compound, case, theory, remark, result
amorphous SiO2 with 4.1 OH per nm², "Hf atom (in C7H11HfN; bonded to N and 5 C, and to 2 O of the surface) of the adsorbed product of the step O-H* + O-Hf(C5H5)(NMe2)2* → (O)2Hf(C5H5)(NMe2)* + HNMe2 (earlier: HfCp(NMe2)3 binds at O-H and loses NMe2 as HNMe2), coverage 0.69 per nm²", r2SCAN+rVV10, "one small patch, and a learned potential made the glass; the surface is metastable, as it has a lower form; the product may have lower forms", Hf-N bond distance 2.07 angstrom; minimum Hf–C bond length 2.47 angstrom; longest Hf–C bond length 2.52 angstrom; d_min(Hf_ads–O_surf) 1.96 angstrom; max. Hf-O bond length (adsorbate-substrate) 2.02 angstrom; height above the topmost non-hydrogen atom of the adsorbate-free surface 0.9 angstrom
"Si(111), with one H on each top Si atom", "Hf atom (in C9H24HfN3; bonded to 3 N, and to Si of the surface) of the adsorbed product of the step Si-H* + Hf(NEtMe)4 → Si-Hf(NEtMe)3* + HNEtMe, coverage 0.87 per nm²", r2SCAN+rVV10, the product may have lower forms, Hf-N bond distance 2.01 angstrom; adsorbate–substrate bond distance d(Hf–Si) 2.83 angstrom; height above the topmost non-hydrogen atom of the adsorbate-free surface 3.1 angstrom